Simulation summary

In experiments on bulk SiC (4H, P63mc), the band gap is 3.2 eV (indirect). With HSE06@PBE, we obtain for a (10-10)-oriented surface of 4H-SiC in P6₃mc (10.7 Å film, hydrogen-capped) a calculated Eg of 3.57 eV.
With HSE06, we obtain for a 2D sheet of rhombohedral GeSb₂Se₂Te₂ in R3m (1 layer) a calculated Eg of 0.88 eV.
With r2SCAN+D3(BJ), we obtain for a neutral vacant magnesium site in cubic ordered Mg₂Si₀.₂₅Ge₀.₇₅ in Pm-3m (24-atom cell, from the pure elements) (remark: doubtful) a formation enthalpy of 2.10 eV.
Calculations on a chlorine-on-sulfur substitution (next to 3 W) in hexagonal ordered W₀.₅Mo₀.₅S₂ in P-6m2 (1 in 16) with PBE+D3(BJ) yield a substitution energy of 1.59 eV.